TiSiS4 (No. 141) by r2SCAN meta-GGA -> harmonic mean of the directional hole effective masses 0.984 m_0, highest Γ-point phonon frequency of the simulation cell 592.9 cm-1
Cd4SeO3 (No. 215) by AK13 -> harmonic mean of the directional hole effective masses 0.371 m_0
In2Al3As3P2 (No. 160) by r2SCAN meta-GGA -> harmonic mean of the directional hole effective masses 0.252 m_0
InGa5ScN7 (No. 160) by DFT (PBEsol) -> harmonic mean of the directional hole effective masses 0.641 m_0, G_VRH 69.45 GPa, aggregate Young's modulus Y (VRH) 183.2 GPa, C11 297.3 GPa, C12 112.5 GPa
HgGaF4 (No. 2) by r2SCAN+D3(BJ) (remark: doubtful) -> harmonic mean of the directional hole effective masses 1.334 m_0
Ca2TiPbO6 (No. 225) by DFT-LDA -> harmonic mean of the directional hole effective masses 1.127 m_0
NaLiMg2B2N4 (No. 21) by TASK -> harmonic mean of the directional hole effective masses 1.414 m_0
AgSnSeF (P4/nmm) by r2SCAN meta-GGA -> harmonic mean of the directional hole effective masses 0.536 m_0
ScAsO4 (No. 65) by AK13 -> harmonic mean of the directional hole effective masses 2.274 m_0
chalcopyrite BeGeN2 by TPSS -> harmonic mean of the directional hole effective masses 0.515 m_0
Cs2TlCl5 (I4mm) by DFT (PBEsol) -> harmonic mean of the directional hole effective masses 2.017 m_0, G_VRH 2.55 GPa, aggregate Young's modulus Y (VRH) 7.05 GPa, C11 14.39 GPa, C12 7.29 GPa
NaCa2TaO5 (No. 71) by DFT (PBEsol) -> harmonic mean of the directional hole effective masses 1.917 m_0, G_VRH 48.69 GPa, aggregate Young's modulus Y (VRH) 128.3 GPa, VRH Poisson's ratio 0.318, polycrystalline longitudinal sound velocity 6.140 km s⁻¹
BaHfSe3 (No. 167) by DFT (PBEsol) -> harmonic mean of the directional hole effective masses 0.199 m_0
Tl2MnSnSe4 (No. 121) by r2SCAN meta-GGA -> harmonic mean of the directional hole effective masses 0.690 m_0, highest Γ-point phonon frequency of the simulation cell 248.9 cm-1
Al2GeO5 (No. 63) by r2SCAN meta-GGA -> harmonic mean of the directional hole effective masses 2.085 m_0
BePb4SSe4 (No. 160) by optB88-vdW -> harmonic mean of the directional hole effective masses 0.621 m_0
Cs2PdBr3Cl (No. 38) by PBEsol+SOC -> harmonic mean of the directional hole effective masses 3.282 m_0
BaSr2CaSe4 (No. 10) by rev-vdW-DF2 -> harmonic mean of the directional hole effective masses 0.398 m_0, G_VRH 28.42 GPa, aggregate Young's modulus Y (VRH) 69.97 GPa, VRH Poisson's ratio 0.231, polycrystalline longitudinal sound velocity 4.288 km s⁻¹
Mg2Hg4SeS5 (No. 8) by r2SCAN meta-GGA -> harmonic mean of the directional hole effective masses 0.374 m_0, highest Γ-point phonon frequency of the simulation cell 347.1 cm-1, energy of mixing ΔE_mix (reference states: MgHg2S3 and MgHg2Se3, both in space group Cmc21) 7.608 meV/atom
La2In2O2Se3S (No. 26) by DFT-LDA -> harmonic mean of the directional hole effective masses 1.401 m_0
BeCd3S2Se2 (R3m) by SG4 -> harmonic mean of the directional hole effective masses 0.324 m_0
Hf3SSe5 (No. 156) by rev-vdW-DF2 -> harmonic mean of the directional hole effective masses 0.278 m_0
KIrS2 (No. 166) by r2SCAN meta-GGA -> harmonic mean of the directional hole effective masses 0.897 m_0
PbGe4SiN8 (No. 160) by mBJ -> harmonic mean of the directional hole effective masses 0.861 m_0